First-principles data

CuInC4N4 [P-43m] by DFT-PBEsol → volume 21.8 Å³ per atom
Al4C4FeMnMo6 [Cm], uniaxial strain ε = +0.8% along [010] by DFT (r2SCAN) (remark: doubtful) → energy relative to the unstrained cell 0.722 meV/atom, uniaxial stress, positive in tension 2.199 GPa